Simulation summary

Within PET-OMat-S (machine-learned potential), α-elemental tantalum is found to have a shear modulus (VRH average) of 34.41 GPa, a Young's modulus (Voigt–Reuss–Hill average) of 97.26 GPa, an elastic stiffness coefficient c11 of 226.2 GPa, an elastic stiffness coefficient c12 of 167.9 GPa, an elastic stiffness coefficient c44 of 38.41 GPa and a ν_H of 0.413. Experimentally, it has a shear modulus of 68.65 GPa, a Young's modulus of 186 GPa (body-centered cubic, 298 K), a C11 of 267 GPa (single crystal, 300 K), a C12 of 157.4 GPa (single crystal, 300 K, adiabatic), a C44 of 81.8 GPa (bcc, single crystal, 300 K, adiabatic) and a Poisson's ratio of 0.342 (bcc, 298 K).

Within PET-OMAD-S (machine-learned potential), MgPb4SnSe2S4 (Pm, #6) is found to have a shear modulus (VRH average) of 25.34 GPa, a Young's modulus (Voigt–Reuss–Hill average) of 65.52 GPa, a highest Γ-point phonon frequency of the simulation cell of 228.7 cm^-1 and a ΔH_mix relative to MgPb4SnS6 (P2/m) and MgPb4SnSe6 (P2/m) of 5.162 meV per atom.